DFT results

At the PBEsol+D3 level, a BaS2(100) slab [Cmmm] (4.3 Å thick) (remark: doubtful: it includes the strain energy of another functional's geometry) shows a γ_surf of 0.65 J m-2.

According to PBEsol, a Ti4CN3(010) slab [C2/m] (7.5 Å thick) has a γ_surf of 3.24 J m-2.

According to PBEsol, a Ba2S3(110) slab [I41md] (6.2 Å thick) has a γ_surf of 0.52 J m-2.

At the LDA level, a GaAl2N2As(100) slab [I-4m2] (10.1 Å thick) shows a γ_surf of 0.93 J m-2.